First-principles data

| Compound | Case | Theory | Remark | Result |
|---|---|---|---|---|
| clean AlN(11-20) | reaction PH3(g) → PH2* + H* (dissociative adsorption; PH2 goes to the Al atom and H to the N atom) at two bonded surface atoms (bare Al and bare N), 1.07 nm² cell | RPBE//r²SCAN+rVV10 | not checked against measurements | reactant adsorption energy (negative if bound) -0.45 eV; energy change on forming the product from the separated reactants -0.77 eV |
| bare GaN(10-10) | etch step *GaCl + Cl2(g) → *GaCl-Cl + Cl (on 1 N), where Cl is shared with Ga (Cl2 splitting its Cl-Cl bond; once the site has reacted with 1 Cl2), 0.99 nm² cell | ωB97M-V//r²SCAN+rVV10 | not checked against measurements | adsorption energy before reaction (negative if bound) -0.35 eV |
| bare (110) surface of In₀.₅Ga₀.₅As | etch step *AsH + HBr(g) → Br (on 1 In) + *AsH-H (HBr splitting its H-Br bond; once the site has reacted with 1 HBr), 1.46 nm² cell | rev-vdW-DF2//r²SCAN+rVV10 | not checked against measurements; the alloy is an ordered stand-in | reactant adsorption energy (negative if bound) -0.67 eV; energy of reaction (infinitely separated reactants to product) -0.50 eV |
| β-Si₃N₄(0001) slab with 6.0 NH₂ and 6.0 NH surface sites per nm² | reaction N-SiMe(NMe2)2* + NH3 → N-SiMe(NH2)(NMe2)* + HNMe2 (co-reactant's ligand exchange; following N-H* + SiMe(NMe2)3 → N-SiMe(NMe2)2* + HNMe2; the grafted Si is bonded to one NH of the surface), 1.50 nm² cell | rev-vdW-DF2//r²SCAN+rVV10 | not checked against measurements | reactant adsorption energy (negative if bound) -0.40 eV; reaction energy with reactants and products at infinite separation 0.03 eV; relative energy of the adsorbed product state before desorption (separated reactants = 0) -0.30 eV; E_des of the gas-phase product 0.33 eV |
| amorphous SiO₂ slab terminated with OH at an areal density of 4.1 nm⁻² | etch step (*O)3SiF + CF2(g) → (*O)2SiF-CF2-*O (CF2 inserting into the Si-O back bond), at a site with one Si that starts bonded to F at 1.58, O at 1.60, O at 1.61 and O at 1.63 Å, whose 1.60 Å bond breaks, 1.45 nm² cell | HSE06-D3(BJ)//r²SCAN+rVV10 with a ωB97M-V cluster correction | not checked against measurements; one patch of a glass that a learned potential made; one site of one small amorphous model; the reference surface relaxed to a lower form; the surface is metastable, as it has a lower form | reactant adsorption energy (negative if bound) -0.13 eV; energy of reaction (infinitely separated reactants to product) -0.19 eV |
| pristine Al(111) surface | reaction BCl3 → BCl2* + Cl* (dissociative adsorption), 1.10 nm² cell | rev-vdW-DF2//r²SCAN+rVV10 | not checked against measurements | adsorption energy before reaction (negative if bound) -0.61 eV; E_rxn (product vs. separated reactants) -0.66 eV; E(product, best site found) − E(separated reactants) -0.89 eV |
| H-terminated Ge(111) (one H per surface Ge atom) | etch step (*Ge)2GeF2 + H2O(g) → (*Ge)GeF2(OH) + *GeH (H2O breaking the Ge-Ge back bond; once the site has reacted with 1 HF), 1.25 nm² cell | RPBE//r²SCAN+rVV10 | not checked against measurements | reactant adsorption energy (negative if bound) -0.01 eV; energy of reaction (infinitely separated reactants to product) 0.61 eV |
| Si0.5Ge0.5(100)-(2×1), with one F on each dimer atom | etch step F2(g) → F (on a further Ge) + F (on a further Si), with the surface's Ge-Si parted (the first reaction of F2 near the Si-Ge back bond of (*Ge)SiF3; once the site has reacted with 2 F2), near the site: one Ge atom starts bonded to Si at 2.36, Ge at 2.43, Ge at 2.44, Ge at 2.45 Å, 1.22 nm² cell | HSE06-D3(BJ)//r²SCAN+rVV10 | not checked against measurements; one random arrangement of the alloy | adsorption energy before reaction (negative if bound) -0.04 eV; product energy with respect to the separated reactants -7.36 eV |
| H-terminated 4H-SiC(0001̄) (one H per surface C atom) | etch step (*Si)3CH + H2O(g) → (*Si)2CH2 + *Si(OH) (H2O breaking the C-Si back bond), 0.98 nm² cell | RPBE//r²SCAN+rVV10 | not checked against measurements; on the hexagonally stacked one of this polytype's two terraces | reactant adsorption energy (negative if bound) 0.06 eV |
| Si(100)-(2×1), with one Br on each dimer atom | etch step (*Si)2(*SiBr)SiBr + MeOH(g) → (*Si)2(*SiBr)Si(OCH3) + HBr(g) (MeOH replacing Br), 1.18 nm² cell | HSE06-D3(BJ)//r²SCAN+rVV10 | not checked against measurements | reactant adsorption energy (negative if bound) -0.22 eV; ΔE_rxn with reactants and products at infinite separation 0.25 eV; relative energy of the adsorbed product state (separated reactants = 0) 0.01 eV; desorption energy E_des of the volatile product 0.24 eV |
| (0001)-oriented LaF₃ surface | ligand transfer F* + NbCl5 → Cl* + NbFCl4, which hands Cl to a top La atom (originally bonded to 9 F), 1.33 nm² cell | r²SCAN+rVV10 | not checked against measurements | adsorption energy before reaction (negative if bound) -1.77 eV; ΔE (separated reactants → separated products) -0.40 eV; reaction energy with products still adsorbed, relative to the separated reactants -1.09 eV; desorption energy of the volatile product 0.69 eV |
| bare TiN(100) surface | etch step CH3Cl(g) → CH3 (on 1 Ti) + Cl (on 1 Ti) (CH3Cl breaking its C-Cl bond), 1.16 nm² cell | rev-vdW-DF2//r²SCAN+rVV10 | not checked against measurements; its electronic state is in doubt | adsorption energy before reaction (negative if bound) -0.46 eV; product energy with respect to the separated reactants -1.77 eV |